Simulation summary

Within DFT-HSE06, C on Si's site next to a vacancy of O in α-quartz SiO2 (P3221) (charge -1, spin 1/2, about C1 symmetry, nucleus: Si with 4 O at 1.60 to 1.64 Å, 2.78 Å from the atom with the most spin) (remark: the isotropic part lacks core polarization) is found to have an A_iso(²⁹Si) of -58.3 MHz and a b(²⁹Si) (A∥ = a + 2b) of -3.57 MHz.
Within optB88-vdW//rev-vdW-DF2, the reaction Ru(Me-amd)2(CO)2* + O* → Ru(CH3NC(CH3)NCH2)(Me-amd)(CO)2* + OH* on Ru(10-15) (Me-amd: N,N'-dimethylacetamidinate) (remark: the same calculation in rev-vdW-DF2 missed its lab check) is found to have an Ea relative to separately adsorbed reactants of 1.92 eV.
polar o-ZrO₂ with 6.25% of the cations replaced by Lu and 1.56% of the O sites left vacant as compensation (coherently strained (111) film, +2% biaxial, disorder represented by one Zr₃₀Lu₂O₆₃ quasirandom cell, single ferroelectric domain, 1-axis long, 3-axis parallel to the fluorite-referenced polarization) was studied in DFT (LDA) (remark: not checked against measurements), where its elastic stiffness constant C44 equals 73 GPa, its elastic stiffness constant C55 equals 60 GPa and its elastic stiffness constant C66 equals 96 GPa.
AlMe2Cl adsorbed on bare anatase TiO2(101) (associative (non-dissociative) adsorption at 0.86 nm⁻²) was studied in RPA@PBEsol//r2SCAN+rVV10 (remark: not checked against measurements; counts from the monomer, though the vapour can be largely dimers), where its Ead (negative values indicate attraction to the surface) equals -1.81 eV.
gaseous Mo(PF3)4 (name: tetrakis(trifluorophosphine)molybdenum) was studied in ωB97M-V without VV10//ωB97X-D3(BJ) (remark: not checked against measurements), where its average static electronic dipole polarizability equals 20.5 Å³.
Within DFT-r2SCAN, Ca on Al's site in wurtzite AlN (P63mc) (net spin 1 μB at charge 0 and 0 μB at charge -1) (remark: from an extrapolated curve; such barriers missed their lab check, and real ones can be far lower) is found to have a classical hole trapping barrier from configuration-coordinate potential energy curves, defect charge -1 before capture of 0.04 eV.
gaseous RhF4 (10 Pa in 100 Pa of N2) was studied in unimolecular rate theory on PBE0-D3(BJ) (remark: the same calculation in ωB97M-V missed its lab check on main-group rates), where its upper-limit log10 k_tot (k_tot in s⁻¹), single-step unimolecular dissociation, all channels, 100 °C equals -21.8, its upper-limit log10 k_tot (k_tot in s⁻¹), single-step unimolecular dissociation, all channels, 200 °C equals -14.3, its upper-limit log10 k_tot (k_tot in s⁻¹), single-step unimolecular dissociation, all channels, 300 °C equals -9.5, its upper-limit log10 k_tot (k_tot in s⁻¹), single-step unimolecular dissociation, all channels, 400 °C equals -6.3 and its temperature at which the maximum estimate of the total one-step unimolecular dissociation rate reaches 0.01 s⁻¹ equals 610 °C.
monoclinic (P21/c) Hf0.5Zr0.5O2 with Sc on 18.8% of the cation sites and compensating vacancies on 4.69% of the O sites (stress-free, one quasi-random Hf13Zr13Sc6O61 cell) was studied in DFT-HSE06, where its orientationally averaged static dielectric constant, clamped cell equals 17.3, its lowest principal clamped static permittivity ε^S equals 15.4, its intermediate principal value of the clamped static dielectric tensor equals 17.8 and its greatest principal value of the static relative permittivity tensor at zero strain change equals 18.8.
the reaction CH3N(CH2)CH3* + O* → CH3N(CH2)CH2* + OH* on Mo(110) was studied in rev-vdW-DF2 (remark: this method missed its lab check), where its Ea relative to separately adsorbed reactants equals 1.30 eV.
Within LAK on r2SCAN geometries, the metal with the most spin at an O vacancy (charge +1) in amorphous In-Ga oxide (In:Ga = 1:2) (remark: not checked against measurements; a learned potential made the glass; the isotropic part lacks core polarization; such forms are almost never the stable ones; some sites may ionize in a larger cell) is found to have an isotropic ¹¹⁵In hyperfine coupling (mean over 6 sites where that is In) of 3603 MHz, an isotropic hyperfine coupling constant (hfcc) of indium-115, minimum for the 6 sites in which that atom is indium of 1628 MHz, an A_iso(¹¹⁵In) (max. of 6 sites where that metal is In) of 6302 MHz, a scatter (1σ) of the isotropic ¹¹⁵In hyperfine coupling (over 6 sites where that is In) of 1849 MHz, an isotropic ⁶⁹Ga hyperfine coupling (mean over 19 sites where that is Ga) of 1944 MHz and an isotropic ⁶⁹Ga hyperfine coupling (lowest of 19 sites where that is Ga) of 977 MHz.
Within r2SCAN with HSE06 band edges + a hydrogenic model with r2SCAN's band mass, Si at an interstitial site in β-Ga₂O₃ (remark: a lower state may be missing; the host's gap may be too narrow) is found to have a transition level ε(2+/1+) measured from the VBM of 4.08 eV, a transition level ε(2+/1+) measured down from the CBM of 0.12 eV, a transition level ε(1+/0) measured from the VBM of 4.17 eV and a transition level ε(1+/0) measured down from the CBM of 0.03 eV.
Within DFT-r2SCAN, diffusion of the Sc self-interstitial along the coincidence interface of Al3Sc(111) with O-terminated α-quartz SiO2(0001) (domain-matched at 3:4 surface unit cells, 30° twist, SiO₂ carrying strains of 1.7% and 1.7%) (remark: this method missed its lab check; an idealized interface; metastable, as the host can rebuild around the defect; a path might leave an antisite behind; may depend on the cell's width; a lower structure may exist) is found to have a [10-1] migration barrier of 1.87 eV and a [-12-1] migration barrier of 1.87 eV.
Within r2SCAN with HSE06 band edges + a polaron self-interaction correction, Gd replacing In in InAl₇N₈ (Cm, monoclinic) (atomically ordered alloy) is found to have a zero-phonon transition energy for electron capture by the q = +1 defect of 3.86 eV, a Franck–Condon relaxation energy on electron trapping by the +1 charge state of 0.65 eV, a mean phonon energy of the q → q − 1 electron-capture transition with q = +1 of 69 meV, a lower-bound Huang-Rhys factor for capture of an electron by the defect with charge +1 of 9.4, a classical NMP barrier (e⁻ capture, initial charge state +1) of 3.98 eV and a spectral width of the emission at room temperature (e⁻ capture, initial q = +1) of 0.53 eV.
Within PBEsol + non-self-consistent spin-orbit coupling on rescaled r2SCAN geometries, a free-standing 1.35 nm thick (110) film of W (Im-3m) (6 atomic layers, 300 K, current along [1-1-1]) (remark: not checked against measurements) is found to have a ballistic conductance per unit width for a Fermi level shift of -0.2 eV of 18.0 G₀/nm, a ballistic conductance per unit width for a Fermi level shift of -0.1 eV of 18.0 G₀/nm, a ballistic conductance per unit width for a Fermi level shift of +0.1 eV of 19.5 G₀/nm and a ballistic conductance per unit width for a Fermi level shift of +0.2 eV of 20.9 G₀/nm.
Gd-substituted wurtzite Al₀.₆₇Sc₀.₃₃N (12.5% cation-site substitution) (fully relaxed, one Al₂₆Sc₁₆Gd₆N₄₈ SQS, uniform switching through the layered hexagonal (P6_3/mmc) structure) was studied in r2SCAN+rVV10 (remark: this method missed its lab check; real films switch at far lower fields), where its theoretical intrinsic coercivity from the steepest slope of the polarization-reversal path, forward equals 14.2 MV/cm and its Ec (intrinsic, max. path slope, backward) equals 13.6 MV/cm.
Within DFT-r2SCAN, a Zn atom (bonded to 4 O at 1.92 to 2.11 Å) in amorphous phase of In-Ga-Zn-O with 4:2:3 cation stoichiometry (quenched sample no. 6, free of defects) (remark: such values missed their lab check; a learned potential made the glass) is found to have a C_Q(⁶⁷Zn) of 51.8 MHz and an EFG asymmetry parameter η of 0.28.
Within ωB97M-V/C-PCM//B3LYP-D4, Si-O bond breaking by H2O, with assistance from H₂SO₄, in the water-solvated Si(OH)₃-OSiH₃ cluster model of SiO₂ (1 M pre-complexed etchant, +3 explicit H2O, associative route) (remark: this method missed its lab check) is found to have a Δ‡G at 25 °C (greatest increase from the reactants or any preceding local minimum) of 69.6 kJ/mol and a log10(k_Eyring/s⁻¹) per bond at 25 °C with 1 mol/L pre-associated etchant of 0.6.
the gas-phase reaction Co(acac)3 + HF → CoF(acac)2 + Hacac (acac: acetylacetonato) was studied in PBE0-D3(BJ) (remark: not checked against measurements; the products need a change of spin; the barrier from the reactants' complex may be much higher), where its Δ‡H (one step, 298 K, from separated reactants) equals 92.3 kJ/mol and its single-step activation entropy from isolated reactants at T = 298 K, p = 1 bar equals -116 J/(mol K).
Within rev-vdW-DF2, the reaction Hf(Cp)* → Hf* + (Cp)* on Hf/N-terminated HfN(100) (remark: this method missed its lab check; the program warned about an electronic state; the saddle has no imaginary mode on a rigid slab; close to its periodic image, so may depend on the cell's size; a much lower path may exist) is found to have a barrier height from the adsorbed reactant to the transition state of 1.62 eV.
Ru at an interstitial site in trigonal Te was studied in DD-RSH-CAM (remark: an unsure finite-size correction; a lower state may be missing; spin-orbit coupling matters here, and is left out; less sure for a partly filled d or f shell; a charge may not be stable; this method missed its lab check), where its transition level ε(2+/1+) measured from the VBM equals 0.05 eV, its transition level ε(2+/1+) measured down from the CBM equals 0.39 eV, its transition level ε(1+/0) measured from the VBM equals 0.18 eV, its transition level ε(1+/0) measured down from the CBM equals 0.26 eV, its transition level ε(0/1-) measured from the VBM equals 0.41 eV and its transition level ε(0/1-) measured down from the CBM equals 0.04 eV.
solid Ga(dmae)2Cl (molecular crystal, space group Pna21, 4 formula units per primitive cell, an ordered model of a disordered crystal) was studied in r2SCAN+rVV10//rev-vdW-DF2 (remark: the same calculation in rev-vdW-DF2 missed its lab check on differences between like compounds), where its electronic sublimation energy (no vibrational corrections) equals 113.0 kJ/mol and its Δ_subH at 298 K equals 107.4 kJ/mol.
the gas-phase dissociative electron attachment e⁻ + VO2F → VO2 + F⁻ was studied in CCSD(T)//ωB97X-D3(BJ) (remark: not checked against measurements; some of this molecule's thresholds have a large triples correction), where its reaction threshold energy from thermochemistry at 0 K equals 2.60 eV.
Within DFT-r2SCAN, In replacing Si in TiSi₂ (Fddd, orthorhombic) (axes labelled so that c > b > a) (remark: not checked against measurements) is found to have a formation energy relative to the most stable In site in the extreme Ti-rich limit, where a native defect has zero formation energy of 0.00 eV, a formation energy relative to the most stable In site in the extreme Si-rich limit, where a native defect has zero formation energy of 2.15 eV and a relative formation energy of In (most stable site = 0) at chemical potentials midway between the two limits of 0.00 eV.
gaseous Mo(MeCp)(CO)(NO)⁻ (anion of: carbonyl(methylcyclopentadienyl)(nitrosyl)molybdenum) was studied in ωB97M-V//ωB97X-D3(BJ), where its spin multiplicity of the lowest electronic state equals 2.
an isolated neutral C–I atom pair (lowest state found, E(AB) − E(A) − E(B)) was studied in scalar-relativistic CCSD(T) (remark: not checked against measurements; less sure, as one determinant describes the pair poorly; the basis may hold a barely bound electron too tightly), where its E_int at R = 0.15 Å equals 10409.0 eV.
an m-HfO₂ (-101) slab in vacuum (P21/c, 8 cation layers) (2 F in place of one O, substitution density 2 per 35 Å² on each surface) was studied in r2SCAN+rVV10 (remark: not checked against measurements), where its deviation of the cation interplanar spacing d_1,2 from its bulk value (planes indexed from the surface, averaged over the two film surfaces) equals 0.3 %, its deviation of the cation interplanar spacing d_2,3 from its bulk value (planes indexed from the surface, averaged over the two film surfaces) equals 0.9 %, its deviation of the cation interplanar spacing d_3,4 from its bulk value (planes indexed from the surface, averaged over the two film surfaces) equals 0.1 % and its deviation of the cation interplanar spacing d_4,5 from its bulk value (planes indexed from the surface, averaged over the two film surfaces) equals 0.5 %.
Ni at an interstitial site in zinc-blende InP (each chemical potential set to the energy per atom of the pure element) was studied in rev-vdW-DF2 with HSE06 band edges (remark: a lower state may be missing; not checked against measurements), where its formation energy (EF = Eg/2) equals 1.26 eV and its most stable charge state with the Fermi level at midgap equals 0.00 e.
the aqueous equilibrium [B(OH)4]⁻ + C2H4O2 ⇌ [B(C2H3O2)(OH)3]⁻ + H2O (ligand, in any protonation state: acetate) was studied in PBE0-D3(BJ)/SMD//B3LYP-D4 with no outer waters (remark: not checked against measurements, and ωB97M-V/SMD's mean absolute error on binding constants is 8.1 log units), where its log10 equilibrium constant (25 °C) equals 2.9.
gaseous ZnEtCl (name: chloro(ethyl)zinc) was studied in ωB97X-D3(BJ), where its zinc–carbon distance (centre to ligand) equals 1.936 Å, its zinc–chlorine distance equals 2.109 Å and its angle subtended at Zn by C and Cl equals 180 deg.
the intermediate in the aqueous oxidation of the Ga-N bond of GaCl2(H2O)-NH2 (a cluster model of GaN) by H2O2 (3 further explicit waters, etchant at 1 mol/L, multistep oxidation; at this point: with the bond whole and a new group other than water on the metal) was studied in ωB97M-V/SMD//B3LYP-D4, where its Ga-N WBO (bond to leaving group) equals 0.51, its IAO partial charge of the central Ga equals 1.05 e and its IAO charge q(N) of the leaving atom equals -0.79 e.
Within optB88-vdW//rev-vdW-DF2, AlClF₂ adsorbed on Al-terminated γ-TiAl(110) (remark: the same calculation in rev-vdW-DF2 missed its lab check on binding energies) is found to have a G_ads (harmonic), 10 Pa, 200 °C of -0.93 eV, a G_ads (harmonic), 10 Pa, 300 °C of -0.66 eV and a G_ads (harmonic), 10 Pa, 400 °C of -0.40 eV.
ZnEt2 adsorbed on TiN(111), with a full layer of NH in the places of the next N (associative (non-dissociative) adsorption at 0.68 nm⁻²) was studied in vdW-DF2 (remark: not checked against measurements; an idealized termination), where its Ead (negative values indicate attraction to the surface) equals -0.51 eV.